{"formula": "OH-terminated α-cristobalite SiO2(101) with 4.9 single Si-OH groups per nm²", "case": "band of the O-H stretch of weakly hydrogen-bonded OH bonded to Si (the lower in wavenumber of 2 such; one mode per cell) at the reacting site before the step O-HfCl3* + glycol → O-HfCl2(OCH2CH2OH)* + HCl (earlier: HfCl4 binds at O-H and loses Cl as HCl), 1.6 nm² cell", "xc": "DFT (PBEsol)", "remark": "such values missed their lab check in r2SCAN+rVV10", "ν̃_harm [cm-1]": 3496}